With r²SCAN with HSE06's shift, we obtain for a-(La2O3)0.259(TiO2)0.408(HfO2)0.231(Nb2O5)0.102 (remark: a learned potential made the glass) a calculated Tauc gap of 4.47 eV and a refractive index at 633 nm of 2.168.
Calculations on a-(SnO2)0.586(In2O3)0.172(Al2O3)0.102(ZnO)0.14 with r²SCAN with HSE06's shift (remark: a learned potential made the glass) yield a calculated Tauc gap of 2.39 eV and a refractive index at 633 nm of 2.033.
Calculations on a-Hf0.38Zr0.29La0.21Mg0.12O0.888N0.592 with r²SCAN with HSE06's shift (remark: a learned potential made the glass) yield a calculated Tauc gap of 3.28 eV and a refractive index at 633 nm of 2.374.
With r²SCAN with HSE06's shift, we obtain for a-Ga12As33Se55 (at.%) (remark: a learned potential made the glass; this method failed a lab check: Tauc gap, between like materials) a calculated Tauc gap of 1.51 eV.
With r²SCAN with HSE06's shift, we obtain for a-(Al2O3)0.25(MgO)0.475(HfO2)0.275 (remark: a learned potential made the glass) a calculated Tauc gap of 5.57 eV and a refractive index at 633 nm of 1.785.
With r²SCAN with HSE06's shift, we obtain for a-Hf0.82La0.1Al0.08O1.12N0.527 (remark: a learned potential made the glass) a calculated Tauc gap of 3.71 eV and a refractive index at 633 nm of 2.296.
Calculations on a-(SiO2)0.621(Al2O3)0.255(Y2O3)0.124 with r²SCAN with HSE06's shift (remark: a learned potential made the glass) yield a calculated Tauc gap of 6.53 eV and a refractive index at 633 nm of 1.632.
Calculations on amorphous La63Zr16Hf12Ti9 oxide with r²SCAN with HSE06's shift (remark: a learned potential made the glass) yield a calculated Tauc gap of 4.72 eV and a refractive index at 633 nm of 2.096.